Computed values

* the aqueous cleavage of the Si-N bond of Si(NHSiH3)F2-NHSiH3 (a cluster model of silicon nitride) by HF2⁻, 3 further explicit waters, etchant at 1 mol/L, associative path: ωB97M-V/SMD//B3LYP-D4 (remark: this method missed its lab check) Eel(INT3, adduct) − Eel(separated reactants) -74.1 kJ/mol
* the aqueous cleavage of the Si-O bond of Si(OSiH3)F2-OSiH3 (a cluster model of SiO2) by F⁻, 4 further explicit waters, etchant at 1 mol/L, associative path: ωB97M-V/SMD//B3LYP-D4 (remark: this method missed its lab check) Eel(INT3, adduct) − Eel(separated reactants) -59.8 kJ/mol, ΔEel(separated reactants → TS4, Si–O scission) -56.3 kJ/mol, electronic energy of the exit-channel complex relative to the separated-reactant asymptote -81.1 kJ/mol
* aqueous cleavage of the Si-O bond of Si(OSi(OH)3)F2-OSi(OH)3 (a cluster model of SiO2) by HF2⁻, 3 further explicit waters, etchant at 1 mol/L, associative path: ωB97M-V/SMD//B3LYP-D4 (remark: this method missed its lab check) Eel(INT3, adduct) − Eel(separated reactants) -107.5 kJ/mol, ΔEel(separated reactants → TS4, Si–O scission) -90.9 kJ/mol, electronic energy of the exit-channel complex relative to the separated-reactant asymptote -107.5 kJ/mol
* cleavage of the Si–N bond by aqueous OH⁻ in the SiF3-NHSi(CH3)3 cluster model of SiCN, 3 further explicit waters, etchant at 1 mol/L, associative path: ωB97M-V/SMD//B3LYP-D4 (remark: this method missed its lab check) Eel(INT3, adduct) − Eel(separated reactants) -113.1 kJ/mol, ΔEel(separated reactants → TS4, Si–N scission) -103.4 kJ/mol, electronic energy of the exit-channel complex relative to the separated-reactant asymptote -171.2 kJ/mol
* HO2⁻ attack on the Ti-N bond of Ti(OH)3-NHTi(OH)3 in water, with the O-O bond of HO2⁻ kept intact (cluster model of an oxidised Ti nitride surface), 3 further explicit waters, etchant at 1 mol/L, a path on which the metal first binds the new group: ωB97M-V/SMD//B3LYP-D4 (remark: this method missed its lab check; includes the metal's uptake of water; the metal may hold too few waters; forms with a further bridge, which can be much lower, were left out) electronic reaction energy from the separated reactants to the third intermediate, bond whole, new non-water group on the metal -196.1 kJ/mol, ΔEel(separated reactants → TS4, Ti–N scission) -155.2 kJ/mol, electronic energy of the exit-channel complex relative to the separated-reactant asymptote -236.6 kJ/mol
* aqueous hydrolysis of the Si-N bond of Si(OSiH3)3-NHSiH3 (SiON cluster model) assisted by NH3, 3 further explicit waters, etchant at 1 mol/L, associative path: ωB97M-V/SMD//B3LYP-D4 (remark: this method missed its lab check) Eel(INT3, adduct) − Eel(separated reactants) -52.0 kJ/mol, ΔEel(separated reactants → TS4, Si–N scission) -45.1 kJ/mol, electronic energy of the exit-channel complex relative to the separated-reactant asymptote -83.2 kJ/mol